Within RPBE//rev-vdW-DF2, the reaction 1/2 [Cu(Me-amd)]2(g) + 1/2 AlI3(g) → Cu(s) + 1/2 AlI(g) + CH3CHNCH3(g) + HCN(g) + HI(g) (Me-amd: N,N'-dimethylacetamidinate) (remark: this method missed its lab check, putting depositions too far uphill) is found to have a reaction energy from total electronic energies of 2.53 eV, a reaction Gibbs energy at 200 °C with all gaseous species at partial pressures of 1 bar of 0.36 eV, a reaction Gibbs energy at 300 °C with all gaseous species at partial pressures of 1 bar of -0.03 eV and a reaction Gibbs energy at 400 °C with all gaseous species at partial pressures of 1 bar of -0.42 eV.
Within r2SCAN+rVV10 on rescaled rev-vdW-DF2 geometries, inward diffusion of B at the Ru(10-11) surface (1.5 B atoms/nm², from its most stable site up to 2.15 Å deep to that 2.15 to 4.3 Å deep) (remark: not checked against measurements; a host atom moved far off its site) is found to have an E_a (overall, without ZPE) of 2.38 eV.
Within HSE06 ΔSCF on r2SCAN geometries, the Hf_Zr–F_i complex in monoclinic ZrO2 (charge -1, atom: F with 3 Zr at 2.18 to 2.44 Å and 6 O at 2.28 to 2.63 Å, part of the defect) (remark: such values missed their lab check, which had only other elements) is found to have a ΔE_B(F 1s) relative to F_O (q = +1) of -2.02 eV.
a single Ni adatom on single-layer WS2 with its in-plane lattice constant expanded by 1.5% in both directions was studied in r2SCAN+rVV10, where its shortest adatom–S bond length at the saddle point of the hop with the lowest activation energy equals 2.02 angstrom, its z_TS − z_top(clean) for the lowest-barrier hop equals 1.03 angstrom, its Bader charge at the saddle point of the lowest-barrier hop equals 0.38 e and its magnitude of the adatom's Hirshfeld spin moment at the transition state of the lowest-barrier hop equals 0.00 μ_B.
Within DFT (LDA), SnSSe over SnS2 (Se, Sn and S planes from the bottom up) under AbC AcB-to-AbC BaC sliding (sites lettered from the bottom, anions in capitals, strained to a common lattice) (remark: not checked against measurements; the LDA lacks long-range dispersion) is found to have a binding energy between the layers in the AbC AcB stacking of 11.86 meV/Å².
Within harmonic transition-state theory on RPBE//rev-vdW-DF2, the reaction AlHI(a) → AlI(a) + H(a) on Al-terminated γ-TiAl(110) (remark: no saddle, as the path falls straight to the products) is found to have a decadic logarithm of the forward rate coefficient in s⁻¹ at 200 °C of 10.0, a decadic logarithm of the forward rate coefficient in s⁻¹ at 300 °C of 10.4, a decadic logarithm of the forward rate coefficient in s⁻¹ at 400 °C of 10.7 and a log10 of the site-normalized backward rate constant in s⁻¹ at unit coverages, 300 °C of 6.4.
Within optB86b-vdW on r2SCAN geometries, Re on Mo's site in MoSi2 [I4/mmm] (rich limits set by the pure elements or spontaneous vacancies, ignoring other compounds) (remark: not checked against measurements; may not be converged with the cell's size) is found to have a Re impurity formation energy in the Mo-rich limit, referenced to bulk Re of 0.36 eV and a Re impurity formation energy in the Si-rich limit, referenced to bulk Re of -1.01 eV.
Within r2SCAN ΔSCF on HSE06 geometries, an Al atom (bonded to 3 O at 1.75 to 1.77 Å and 1 H at 1.75 Å; bonded to the added H; 0.5 Å into the amorphous Al2O3 from the interface) at an O vacancy with added H (charge +1; 0.9 Å into the amorphous Al2O3 from the interface) in a stack of amorphous Al2O3 on (-201) β-Ga2O3 (remark: atoms' shifts narrowly missed their lab check; one small model of the interface; the glass has partly ordered; the frozen core made Al's shifts 12% off in test molecules) is found to have an E_B − ⟨E_B⟩ for Al 2p (average taken inside the amorphous Al2O3 without the defect) of 0.66 eV.
A Rh_Ge center in argutite (GeO2) was studied in DFT-HSE06, where its highest stable charge state equals 1 e and its lowest stable charge state equals -1 e.
the protolytic equilibrium [WO2(C2H3O2)(OH)(H2O)2] ⇌ [WO2(C2H3O2)(OH)2(H2O)]⁻ + H⁺ in aqueous medium (ligand, in any protonation state: acetate) was studied in r2SCAN-D4/SMD//B3LYP-D4 with 12 explicit outer waters (remark: the same calculation in ωB97M-V/SMD missed its lab check; the method's mean absolute error on like measurements is 2.6 log units), where its negative base-10 logarithm of the acid dissociation constant at 25 °C equals 2.8.
Within LAK on r2SCAN geometries, an O atom (bonded to 1 In, 1 Ga and 2 Zn; 3.67 Å from the defect) at interstitial H (charge -1; as a hydroxyl; nearest metals Zn at 2.4 Å, Zn at 2.5 Å, Ga at 2.9 Å, Ga at 3.2 Å and In at 3.3 Å) in amorphous In-Ga-Zn oxide (In:Ga:Zn = 3:1:2) (remark: such values missed their lab check; a learned potential made the glass; it may ionize in a larger cell; metals trap two of the electrons, and in HSE06 such forms are almost never as stable as charge +1; includes a lasting rearrangement of the glass; the sign means little, as η is near 1) is found to have a nuclear quadrupole coupling constant C_Q of ¹⁷O of 3.08 MHz.
The etch step (*N)SiF3 + Cl2(g) → *NCl + SiClF3(g) (Cl2 breaking the last Si-N back bond; once the site has reacted with 2 HF; the site also has a dative bond) on β-Si3N4(0001) slab capped with 6.0 NH2/nm² and 6.0 NH/nm² (1.50 nm² cell) was studied in HSE06-D3(BJ)//r2SCAN+rVV10 (remark: r2SCAN+rVV10 missed its lab check on barriers; a higher saddle may lie on the way; a lower path may exist; other bonds change too; the reference surface relaxed to a lower form), where its activation energy from the adsorbed state equals 1.41 eV, its transition-state energy relative to the separated reactants equals 1.02 eV and its largest forward energy span between any two states of the reaction profile, including desorption equals 1.41 eV.
Within r2SCAN with HSE06 band edges, a Nb_Pb center in orthorhombic ZrPbO3 [Pbam] (on the 4h site with 8 O neighbours at a mean 2.73 Å) (remark: such peaks were too low in GaN) is found to have a peak emission energy E_em for hole capture at charge +1 (if radiative) of 1.84 eV.
the aqueous cleavage of the Si-O bond of Si(OH)3-OSi(OH)2F (a cluster model of SiO2) by OH⁻ (3 further explicit waters, etchant at 1 mol/L, associative path) was studied in ωB97M-V/C-PCM//B3LYP-D4 (remark: this method missed its lab check; the change with temperature is unreliable), where its decadic logarithm of the Eyring–Polanyi rate per bond in s⁻¹ at 80 °C with etchant at 1 mol dm⁻³ equals 1.6.
Within r2SCAN+rVV10, the antipolar Pbca phase of Hf0.25Zr0.75O2 with Al substituted on 6.25% of the cation sites and 1.56% of the O sites vacant for charge compensation (stress-free, one quasi-random Zr23Hf7Al2O63 cell) is found to have an O effective coordination number of 3.3 and an average bond length of O of 2.121 angstrom.
The Sn_C–Va_C complex in diamond (C) (charge -1, spin 1/2, about C2h symmetry, nucleus: C with 4 C at 1.54 to 1.55 Å, 2.41 Å from the atom with the most spin, mean of 4 alike) was studied in DFT-HSE06, where its ¹³C hyperfine tensor eigenvalue with the smallest absolute value equals 8.72 MHz, its ¹³C hyperfine tensor eigenvalue with the second-largest absolute value equals 8.79 MHz, its A(¹³C) principal value (largest in magnitude) equals 14.1 MHz and its core contribution to A_iso(¹³C) equals -1.69 MHz.
The Y_Al–O_i complex in sapphire (Al2O3) (charge -1, spin 1/2, about C1 symmetry, nucleus: O with 3 Al at 1.84 to 2.00 Å and 1 O at 1.86 Å, with the most spin) was studied in r2SCAN on HSE06 geometries (remark: this charge is never the stable one; in a test radical the isotropic part was over 25% off the all-electron value), where its isotropic part of the ¹⁷O hyperfine tensor equals -90.2 MHz and its anisotropic ¹⁷O hyperfine coupling constant b (A∥ = a + 2b) equals -88.6 MHz.
CHC(C)O adsorbed on Al/Ru-terminated RuAl(110) was studied in rev-vdW-DF2, where its shortest C–Ru bond length between adsorbate and surface equals 1.95 angstrom, its shortest C–Al bond length between adsorbate and surface equals 2.08 angstrom, its longest C–C bond in the adsorbed species equals 1.57 angstrom, its intramolecular C–H bond length of the adsorbed species equals 1.10 angstrom and its intramolecular C–O bond length of the adsorbed species equals 1.21 angstrom.
Within rev-vdW-DF2, Al(CH3)3I adsorbed on Al/Cu-terminated θ-CuAl2(101) is found to have a shortest I–Al bond length between adsorbate and surface of 2.71 angstrom, a shortest I–Cu bond length between adsorbate and surface of 2.87 angstrom, a length of the longest Al-C bond within the adsorbed species of 2.01 angstrom and an intramolecular Al–I bond length of the adsorbed species of 2.97 angstrom.
Within DFT-r2SCAN, an In atom (bonded to 5 O and 1 H; to 5 O without the defect; 1.87 Å from the defect) at interstitial H (charge -1; as H on metal; nearest metals Zn at 1.6 Å, In at 1.9 Å, In at 2.3 Å, Zn at 3.0 Å and Zn at 3.5 Å) in amorphous In-Ga-Zn oxide (In:Ga:Zn = 3:1:1) (remark: such values missed their lab check, which had only other elements; a learned potential made the glass; usually not the lowest form at this charge) is found to have a C_Q(¹¹⁵In) of -112 MHz and an EFG tensor asymmetry of 0.83.
Within DFT-r2SCAN, interstitial H near the interface of Al2O3 on cation-terminated In0.5Ga0.5As(001) (5.1 Å into the amorphous Al2O3 from interface 1, the upper cation-terminated (001) face of In0.5Ga0.5As against Al2O3, bonded to 1 O at charge +1, bonded to 2 Al at charge -1) (remark: one site in one model; shallow levels aren't counted; includes a wider rearrangement of the stack) is found to have a sole stable charge state within the In0.5Ga0.5As band gap of 1 e.
N on S's site in 2H-MoS2 [P63/mmc] (net spin 1 μB at charge 0 and 0 μB at charge -1) was studied in DFT-HSE06 (remark: from an extrapolated curve; such barriers missed their lab check, and real ones can be far lower), where its classical thermal barrier for hole capture from the 1D configuration-coordinate model, starting charge state -1 equals 0.45 eV.
zinc-doped InAlP2 (P-4m2) containing 6.8×10²⁰ cm⁻³ of substitutional Zn_Al (6.25% of that sublattice) (ordered alloy, periodic array of neutral dopants, at the undoped r2SCAN lattice, no spin-orbit coupling) was studied in DFT-r2SCAN (remark: not checked against measurements), where its ratio of doped to pristine band group velocity at the Fermi level, with supercell folding corrected for equals 0.97, its spectral weight of the band crossing E_F after unfolding equals 88 %, its Zn character of the band at the Fermi surface equals 2.6 % and its fraction of the band on the replaced host atom prior to doping, at the Fermi surface equals 0.3 %.
Pt4 cluster adsorbed on monolayer MoSe2 (unreacted with the surface) was studied in HSE06+D3(BJ)//r2SCAN+rVV10 (remark: the same calculation in r2SCAN+rVV10 missed its lab check), where its heaped or upright minus flat-lying energy difference equals -1.41 eV.
An O atom (bonded to 2 In and 1 Ga; 3.06 Å from the defect) at an O vacancy holding one H (charge -1; as H on metal; the missing O was bonded to 2 In and 2 Zn; nearest metals In at 2.2 Å, In at 2.3 Å, Zn at 2.4 Å, Ga at 2.9 Å and Zn at 3.0 Å) in amorphous In-Ga-Zn oxide (In:Ga:Zn = 2:1:3) was studied in HSE06 on r2SCAN geometries (remark: such values missed their lab check; a learned potential made the glass; it may ionize in a larger cell; metals trap two of the electrons, and in HSE06 such forms are almost never as stable as charge +1), where its nuclear quadrupole coupling constant C_Q of ¹⁷O equals 4.72 MHz.
initially bare tetragonal SrTiO3(001), SrO-ended, after adsorbing 14.9 HF per nm² (1.21 nm² cell) was studied in r2SCAN+rVV10 (remark: a rebuilt layer, which a real surface needn't reach; from a provisional projection), where its mean ICOHP of the intact Ti–O back bonds before modification, for surface Ti bonded to 1 F of the added atoms equals -4.44 eV and its mean ICOHP of remaining titanium–oxygen back bonds after the modification at surface Ti attached to 1 added F equals -4.70 eV.
A (111)-oriented surface of cubic CdSe [F-43m] (21.2 Å slab, with a stepped cut in a cell of 8.67 × 8.67 Å at 60°, on one of the slab's two faces, for the Se atom 1.05 Å below the outermost atom) was studied in DFT-r2SCAN (remark: may depend on the slab's thickness), where its net Bader charge equals -0.83 e and its closest Se-Cd contact equals 2.614 angstrom.
The band of the O-H stretch of hydrogen-bonded OH bonded to Ga and In (one mode per cell) at the reacting site before the step O-GaMe2* + H2O → O-GaMe(OH)* + CH4 (earlier: GaMe3 binds at O-H and loses Me as CH4) on a-InGaZnO4 surface at a coverage of 6.9 OH/nm² (1.2 nm² cell) was studied in DFT-PBEsol (remark: not checked against measurements; one small patch, and a learned potential made the glass; noisy force constants), where its IR intensity per cell with the field normal to the surface equals 5.9 km/mol.
Within G0W0@ωB97X-D3(BJ)//ωB97X-D3(BJ), gaseous AlCl2 (name: aluminium dichloride) (remark: not checked against measurements) is found to have an ionisation energy of occupied level 1, counted from the highest, degenerate levels grouped of 9.1 eV, an ionisation energy of occupied level 2, counted from the highest, degenerate levels grouped of 12.0 eV, an ionisation energy of occupied level 3, counted from the highest, degenerate levels grouped of 12.2 eV, an ionisation energy of occupied level 4, counted from the highest, degenerate levels grouped of 12.7 eV, an ionisation energy of occupied level 5, counted from the highest, degenerate levels grouped of 13.4 eV and an ionisation energy of occupied level 6, counted from the highest, degenerate levels grouped of 13.8 eV.
The band of the antisymmetric Si-O stretch of O bonded to two Si (one mode per cell) at the reacting site after the step O-H* + SiMe3(OMe) → O-SiMe2(OMe)* + CH4 on α-cristobalite SiO2(101) surface with 4.9 single silanol groups per nm² (1.6 nm² cell) was studied in rev-vdW-DF2 (remark: the product may have lower forms), where its average interatomic distance in the bonds that stretch equals 1.621 angstrom.
An O vacancy with added H and F (charge +2; 0.3 Å into the amorphous InGaZnO4 from the interface; nearest its centre are F at 1.0 Å, Si at 1.4 Å and O at 1.6 Å) in a stack of a-SiO2 on a-InGaZnO4 was studied in PBEsol on HSE06 geometries (remark: atoms' shifts narrowly missed their lab check; one small model of the interface; includes a wider rearrangement of the stack), where its initial-state Si 2p BE with the defect minus that without it, for one atom 3.8 Å from the defect center equals 0.52 eV, its initial-state O 1s BE with the defect minus that without it, for one atom 3.8 Å from the defect center equals 0.71 eV, its initial-state O 1s BE with the defect minus that without it, for one atom 4.1 Å from the defect center equals 0.42 eV, its initial-state O 1s BE with the defect minus that without it, for one atom 4.5 Å from the defect center equals 0.59 eV and its initial-state In 3d BE with the defect minus that without it, for one atom 4.6 Å from the defect center equals 0.51 eV.
the aqueous cleavage of the Si-O bond of Si-OH at a corner of the cube Si8O12, whose other corners bear H (a cluster model of SiO2) by HF2⁻ (3 further explicit waters, etchant at 1 mol/L, associative path) was studied in ωB97M-V/C-PCM//B3LYP-D4 (remark: this method missed its lab check), where its product-complex free energy at 25 °C, referenced to the free reactants equals 46.6 kJ/mol.